{"compound": "HfNb2VC4", "space_group": "R3m", "method": "LDA (VWN)", "density of states within about 0.2 eV of the Fermi energy [states/eV per atom]": 0.420}
{"compound": "Rb2LiBiCl6", "space_group": "P4/mmm", "method": "revPBE", "remark": "doubtful: it includes the strain energy of another functional's geometry", "heat of formation [eV atom⁻¹]": -1.47}
{"compound": "InAlO3", "space_group": "R3", "method": "PBEsol", "heat of formation [eV atom⁻¹]": -2.28}
{"compound": "Mg2SiSe6S", "system": "2D form, strained +0.75% along both in-plane axes", "method": "HSE06", "remark": "doubtful: the cells may differ in a second way, such as a distortion that only some of them made, so their differences needn't come from the stated change", "electron affinity [eV]": 4.86}